clean, 2×1-reconstructed (001) face of silicon, band of the bend of SiH bonded to three Si (2 modes per cell) at the reacting site after the step NH3(g) → NH2* + H* (at the two atoms of one dimer (bare Si and bare Si)), supercell cross-section 2.4 nm² by PBEsol (remark: the product may have lower forms) → harmonic wavenumber (intensity-weighted mean) 584 cm-1
a-SiO2 surface at a coverage of 4.1 OH/nm², band of the bend of OH bonded to Si (mixed with the Si-O stretch of OH bonded to Si; the 3rd highest in wavenumber of 3 such; 2 modes per cell) at the reacting site before the step O-H* + SiH3(NiPr2) → O-SiH3* + HNiPr2, supercell cross-section 1.5 nm² by PBEsol (remark: such values missed their lab check in r2SCAN+rVV10; one small patch, and a learned potential made the glass; less sure, as it couples to atoms that were held) → harmonic wavenumber (intensity-weighted mean) 844 cm-1